Calculated properties

With r2SCAN+D4, we obtain for a (112̄0) slab of Sr₂CdO₃ (strontium cadmium oxide) (P3̄m1) (10.6 Å thick film) a surface energy of 1.28 J/m2.
With PET-OMAD-S (machine-learned potential), we obtain for Au substituting for Cd (next to 1 S and 3 Te) in Cd3Zn5S2Te6 (Cm) (1 in 6) a substitution energy of 1.24 eV.
With GGA-PBEsol, we obtain for a (110) slab of Mn-Co compound MnCo₅ (P4/mmm) (3.4 Å thick film) a mean distance to the nearest neighbour of 2.356 Å, a distance between the film's outermost nuclei of 2.099 Å and a shortest distance between two atoms of 2.324 Å.
Calculations on a (100) slab of K₃NiO₂ (potassium nickel oxide) (P4₂/mnm) (6.0 Å thick film) with GGA-PBEsol yield a work function of 1.86 eV.
Calculations on a two-dimensional structure of TiMoSe₄ (titanium molybdenum selenide) (Cm) (2 monolayers) with DFT-LDA yield a density of states within about 0.2 eV of the Fermi level of 0.572 states/eV per atom.
Calculations on gallium replacing silicon (Ga(Si)) (6-fold site) in HfGe₂Si₃N₈ (C2/m) (1/6 substitution) with r2SCAN meta-GGA yield a substitution energy of 2.64 eV.
Calculations on a neutral palladium-on-calcium antisite (Pd(Ca)) in CaPdO₃ (calcium palladium oxide) (Cmcm) (30 atoms per supercell, pure elements as reference) with r2SCAN meta-GGA yield a formation energy of 6.99 eV.
Calculations on a neutral barium vacancy (V(Ba)) in Ba-Zn-In compound BaZnIn₆ (P4/mmm) (32 atoms/cell) with HSE06 hybrid DFT yield a density of states within about 0.4 eV of the Fermi level of 0.279 states/eV per atom.
With vdW-DF-cx, we obtain for a (110) slab of Mg-Pt-Pd compound Mg₃PtPd₂ (P4/mmm) (12.7 Å thick film) a density of states within about 0.2 eV of the Fermi level of 0.406 states/eV per atom.
Calculations on Li₂IrI₃Br₃ (P1) with vdW-DF2 yield a formation energy of -1.09 eV/atom.
Calculations on tellurium replacing bromine (Te(Br)) (next to 2 Na and 4 Tl) in NaTl₃Br₄ (sodium thallium bromide) (Cmmm) (x_Te = 25%) with r2SCAN meta-GGA yield a lattice constant a of 9.356 Å, a lattice constant b of 12.56 Å, a lattice constant c of 4.663 Å, a mean distance from the doped site to its 6 nearest neighbours of 3.248 Å and a change in volume per atom of -1.554 %.
Calculations on the Nb-Fe-Ni-Sn compound Nb₂FeNiSn₂ (I4̄2d) with r2SCAN meta-GGA yield a formation energy of -0.23 eV/atom.
With PET-OMat-S (machine-learned potential), we obtain for vanadium replacing tungsten (next to 3 S and 3 Te) in ordered TaWS₃.₅Te₀.₅ (P3m1) (1/8 substitution) (remark: doubtful: it includes the strain energy of another functional's geometry) a substitution energy of -0.52 eV.
With r2SCAN meta-GGA, we obtain for strontium replacing lanthanum (Sr(La)) in LaRhP (lanthanum rhodium phosphide) (I4₁md) (1/10 substitution) a lattice constant a of 4.157 Å, a lattice constant c of 14.29 Å, a mean distance from the doped site to its 12 nearest neighbours of 3.195 Å and a change in volume per atom of 0.138 %.
With DD-RSH-CAM, we obtain for alpha-WO₃ (P4/ncc) a computed widest gap near the Fermi level of 3.054 eV and a computed gap between filled and empty levels of 3.054 eV. Experiment gives WO3 (phase not stated) a band gap of 2.6 eV (direct).
Calculations on lead replacing antimony (Pb(Sb)) in a sheet of SbSeO (1/10 substitution) with MACE-MPA-0 (machine-learned potential) yield a substitution energy of -0.28 eV.